DFT results

Calculations on a Ga dangling bond (backed by two As and one O) with added SH near the interface of Al2O3 on cation-terminated In0.5Ga0.5As(001) (0.3 Å from interface 2 on the In0.5Ga0.5As side, bottom cation-terminated In0.5Ga0.5As(001) surface in contact with Al2O3) with TASK (remark: one site in one model; shallow levels aren't counted; a lower structure may be missing; the passivant also bonds to other atoms) yield a stable charge across the gap of In0.5Ga0.5As of 0.00 e.
Calculations on a C atom (in C4H10O2Si; bonded to 2 H, O and C; one of 2 alike) of the adsorbed product of the step O-H* + O-Si(OEt)3* → (O)2Si(OEt)2* + EtOH (earlier: Si(OEt)4 binds at O-H and loses OEt as EtOH) on hydroxylated α-Al2O3(0001), with 15.3 bridging OH per nm² (coverage 0.73 per nm²) with HSE06 ΔSCF on r2SCAN+rVV10 geometries (remark: not checked against measurements; the product may have lower forms) yield a core-level C 1s binding-energy shift (relative to C bonded to 2 H, O and C in gaseous Si(OEt)4) of -0.87 eV.
Calculations on a boron interstitial defect (B_i) in molybdenum disilicide (MoSi2) [No. 139] (most stable position, B coordination: 4 Si + 4 Mo) with r2SCAN (remark: rough, from a coarse k-mesh) yield a relaxation volume of 5.9 Å³.
Calculations on the etch step (*O)(*Si)(*SiCl)SiCl + Cl(g) → Si-Cl-Si, with the radical bridging the two atoms whose bond has parted (Cl• breaking the Si-Si dimer bond; O inserted in one of its back bonds) on Cl-terminated Si(100)-(2×1), one Cl per dimer atom (periodic surface cell, 1.18 nm² in area) with RPBE//r2SCAN+rVV10 (remark: not checked against measurements; the product isn't quite the equation's; without the halogen atom's spin-orbit coupling) yield a reaction energy (from the separated reactants to the product, at the best site found) of -1.08 eV.
With r2SCAN+rVV10, we obtain for initially bare anatase TiO2(001), after adsorbing 10.9 HBr per nm² (1.28 nm² cell) (remark: a lower structure may exist; a rebuilt layer, which a real surface needn't reach; from a provisional projection; the starting surface has a lower form) a mean ICOHP of the intact back bonds to Ti before the modification (surface O bonded to 1 H of the added atoms) of -4.60 eV and a mean ICOHP of the intact back bonds to Ti after the modification (surface O bonded to 1 H of the added atoms) of -3.72 eV.
With HSE06-D3//r2SCAN+rVV10, we obtain for HNMe2 adsorbed on AlN(10-10), with one F on each top Al and one H on each top N (adsorbed without dissociation, 1.08/nm²) (remark: not checked against measurements) an adsorption energy (negative if bound) of -0.87 eV.
Calculations on SiHCl3* → SiHCl2* + Cl* on Br-precovered, Si-terminated NbSi2(10-12) (6.5 Br/nm²) (slab area 1.53 × 10⁻¹⁴ cm² per cell) with optB88-vdW//rev-vdW-DF2 (remark: the same calculation in rev-vdW-DF2 missed its lab check on clean surfaces' barriers; the surface itself rearranges; the layer rearranges into a higher form than its reference, and a lower one may exist) yield an activation barrier from the adsorbed reactant of 2.78 eV, a reverse activation barrier from the separately adsorbed products of 2.08 eV and an energy of the transition state relative to the gas-phase reactant of 2.32 eV.
With r2SCAN, we obtain for a Zn atom (neighbours O at 1.90, 1.93, 1.98 and 2.43 Å; nearest metal Zn at 2.82 Å; 3.81 Å from the defect) at an O vacancy (charge +2; the missing O was bonded to 2 Ga and 1 Zn; nearest metals Ga at 1.4 Å, Zn at 2.2 Å, Ga at 2.5 Å, Zn at 2.7 Å and Zn at 2.8 Å) in amorphous oxide with a metal composition of In:Ga:Zn = 2:1:3 (remark: not checked against measurements; a learned potential made the glass; includes a lasting rearrangement of the glass; without the cell's charged background, about 0.2 eV higher per unit of positive charge; with the core hole its sign may differ) an initial-state Zn 1s binding-energy shift (relative to its element's mean in the defect-free film) of 0.67 eV and an initial-state Zn 1s binding-energy shift (relative to the same atom without the defect) of 0.77 eV.
With HSE06 on r2SCAN geometries, we obtain for hexagonal ZnO (P63mc) with Ti substituting for 6.25% of the Zn atoms (2.6×10²¹ cm⁻³) (neutral dopant array, unrelaxed cell (undoped r2SCAN lattice), site symmetry m, SOC off) (remark: not checked against measurements; another form is close in energy, and other methods may prefer it) a shift of the valence band edge on doping (aligned at the host's cores) of -0.039 eV, a spectral weight kept by the valence band edge of 75 %, a share of the valence band edge on Ti of 0.2 %, a shift of the conduction band edge on doping (aligned at the host's cores) of -0.226 eV, a spectral weight kept by the conduction band edge of 96 % and a share of the conduction band edge on Ti of 1.8 %.
With rev-vdW-DF2, we obtain for the reaction Me-amd* → CH3NC(CH3)NCH2* + H* on Ru(10-15) precovered with 3.0 O per nm² (1.35 nm² cell, Me-amd: N,N'-dimethylacetamidinate) (remark: this method missed its lab check on clean surfaces' barriers) an activation barrier from the adsorbed reactant of 0.56 eV, a reverse activation barrier from the separately adsorbed products of 0.67 eV and an energy of the transition state less that on the clean surface, both relative to the gas of 0.25 eV.
Calculations on silicon grain-boundary diffusion along the CSL Σ5 (310)[001] symmetric tilt boundary in face-centred cubic rhodium with PBEsol (remark: the same calculation in r2SCAN missed its lab check; may depend on the cell's width) yield an activation energy including any defect formation (along [001]) of 1.76 eV, an activation energy including any defect formation (along [1-30]) of 2.10 eV, an activation energy in the easiest direction minus the bulk's of -1.48 eV and an activation energy in the easiest direction minus the bulk's, plus the segregation energy of -2.19 eV.
Calculations on Al on Y's site in cubic Y2O3 [Ia-3] (charge 0, C2 symmetry, local vibrational mode: the only one found about its light atoms, mostly of atoms other than the defect's Al) with PBEsol at r2SCAN's lattice (remark: its lab check passed, but had no case like this; may lie within the host's longitudinal optical band) yield a harmonic wavenumber of 606 cm-1.